GaP (gallium monophosphide) (P42/mnm) was studied in DFT-PBEsol, where its B_0 equals 77 GPa. In the lab, GaP (cubic, F-43m) shows a bulk modulus of 89 GPa. Within DFT-PBEsol, Cr5MnRh6 (Cmmm) (remark: not the ground state; doubtful) is found to have a minimum optical phonon frequency ω_min at the Γ point (imaginary modes negative) of 96.00 cm^-1. Within DFT-PBEsol, the (010) surface of MgLu2TiO6 (P21/c) (5.5 Å film) is found to have a surface energy per unit area of 1.37 J m-2. Within HSEsol, B substituting for C in Mn2FeGaC (P2/m) (1 in 6) is found to have an electronic DOS in a window of about ±0.4 eV centered on the Fermi energy of 0.248 states/eV per atom, a spin polarization near E_F of -18.42 %, a net spin magnetization integrated over the cell of 54.59 Bohr magnetons and a largest local spin magnetic moment μ_spin of 3.413 Bohr magnetons. Ru substituting for Fe (site 1 of 2) in Fe4Ir7Ni (P-3m1) (6.25% Ru) was studied in DFT-r2SCAN (remark: doubtful), where its lattice parameter a equals 2.689 angstrom, its unit-cell edge length c equals 25.71 angstrom, its average of the 12 shortest interatomic distances from the doping site equals 2.668 angstrom and its ΔV_atom/V_atom equals 0.023 %. Cu2O3 (copper sesquioxide) (Cmmm) was studied in PBEsol+DMFT, where its maximum long-time d-shell magnetic moment in the paramagnetic phase equals 0.358 Bohr magnetons and its max. instantaneous d moment equals 1.027 Bohr magnetons. The (110) face of Al3RhRu3Ti (P4mm) (4.2 Å film) was studied in DFT-r2SCAN, where its WF equals 4.70 eV. A (001) thin film of Co2Pt (about 11 Å thick, with Rh for the outermost Co) was studied in DFT-HSE06, where its magnetic moment equals 1.33 μ_B/atom. Within DFT-PBEsol, the (001) surface of UMoC2 (Pnma) (5.5 Å film) is found to have a surface energy per unit area of 3.34 J m-2. A neutral Cu interstitial (Cu_{i}) in CuGe2Mn2 (Pmma) (30-atom cell) was studied in DFT-HSE06, where its electronic DOS in a window of about ±0.4 eV centered on the Fermi energy equals 0.328 states/eV per atom, its spin polarization near E_F equals -18.88 %, its net spin magnetization integrated over the cell equals 38.87 Bohr magnetons and its largest local spin magnetic moment μ_spin equals 3.738 Bohr magnetons. The (010) face of In2MoO8Te (Cmmm) (3.5 Å film) was studied in DFT-HSE06 (remark: doubtful: the cell's symmetry or starting geometry may have kept it from a lower structure), where its computed lowest direct band-gap energy E_dir equals 0.398 eV. BrCsI (Cm) was studied in DFT-r2SCAN, where its Debye temperature from elastic wave velocities equals 66.57 K. Within GLLB-SC, Mg6SSe5 (C2/m) is found to have a direction-averaged hole mass m_h (harmonic mean) of 0.459 mₑ. Within vdW-DF3-opt2, ordered Cs0.5Rb0.5BaAs0.5Sb0.5 (P4mm) (remark: doubtful: it includes the strain energy of another functional's geometry) is found to have a ΔH_mix relative to Cs2Ba2AsSb (P4mm) and Rb2Ba2AsSb (P4mm) of 0.724 meV per atom. Ti3Mo2Al (P4/mmm) was studied in DFT-HSE06 (remark: doubtful: it includes the strain energy of another functional's geometry), where its formation enthalpy equals -0.23 eV per atom. Within optB88-vdW, the (10-10) face of GaMgSc (P63/mmc) (8.2 Å film) (remark: doubtful: it includes the strain energy of another functional's geometry) is found to have a surface energy per unit area of 1.58 J m-2. La2ZnPtO6 (P21/c) was studied in DFT-r2SCAN, where its computed lowest direct band-gap energy E_dir equals 2.115 eV. Within DFT-r2SCAN, FeGe2 (iron digermanide) (P42/mnm) is found to have a lattice parameter a of 5.797 angstrom, a unit-cell edge length c of 2.928 angstrom, a mass density of 6.788 g/cm^3, an average distance from each atom to its closest neighbor of 2.300 angstrom and a mean interatomic distance between germanium and its 3 nearest neighbouring atoms of 2.313 angstrom. Measurements on FeGe2 (tetragonal, I4/mcm) find a density of 7.7 g/cm³. Within DFT (LDA), A15 CoV3 is found to have an electronic DOS in a window of about ±0.4 eV centered on the Fermi energy of 1.054 states/eV per atom. Within DFT-r2SCAN, Ni3Sn (P63/mmc) is found to have a lattice parameter a of 5.250 angstrom, a unit-cell edge length c of 4.210 angstrom, a mass density of 9.741 g/cm^3, an average distance from each atom to its closest neighbor of 2.541 angstrom and a min. internuclear distance of 2.512 angstrom. Experiment gives it a = 5.286, c = 4.242 Å (Mg3Cd type (D0_19), low-temperature form). The (0001) face of Co2Si3 (P-3m1) (4.6 Å film) was studied in HLE17 (remark: doubtful: a missing or small moment may come from starting with too little spin, or none), where its WF equals 5.81 eV. Within MACE-MPA-0 (machine-learned potential), a Ti atom occupying a Zr lattice site (TiZr) in Hf6MnZr2 (P-62m) (1 in 6) is found to have a ΔE_sub of -0.12 eV. Within r²SCAN+SOC, GeSi5W3 (I4mm) is found to have an electronic DOS in a window of about ±0.2 eV centered on the Fermi energy of 0.080 states/eV per atom. An As atom occupying a Si lattice site (AsSi) (site 3 of 3) in 5H-AlCaSi (P-6m2) (1 in 20) was studied in MS-B86bl (remark: doubtful: it includes the strain energy of another functional's geometry), where its ΔE_sub equals -0.51 eV.